Calculated properties

* reaction of one gaseous WO$_{2}$Cl$_{2}$ with 2 gaseous NH$_{3}$ to give solid tungsten plus one gaseous N$_{2}$, 2 gaseous HCl and 2 gaseous H$_{2}$O: ωB97M-V with measured sublimation enthalpies (remark: this method missed its lab check) 298 K reaction enthalpy 0.93 eV
* reaction CoCp2(g) + 20 N2O(g) → Co(s) + 10 CO2(g) + 5 H2(g) + 20 N2(g): ωB97M(2) with measured sublimation enthalpies (remark: the same calculation in ωB97M-V missed its lab check) 298 K reaction enthalpy -59.64 eV
* the reaction Cu(hfac)2(g) + 4 O2(g) + 2 NH3(g) → Cu(s) + Hhfac(g) + 5 CO2(g) + N2(g) + 6 HF(g), Hhfac: hexafluoroacetylacetone (enol), hfac: hexafluoroacetylacetonate: ωB97M(2) with measured sublimation enthalpies (remark: the same calculation in ωB97M-V missed its lab check) 298 K reaction enthalpy -20.12 eV